1. Ti4S2Te5Se, 2D sheet: HSEsol (remark: doubtful: it includes the strain energy of another functional's geometry) alloy formation energy referenced to the corresponding Ti2SSe3 and Ti2STe3 sheets -5.726 meV atom⁻¹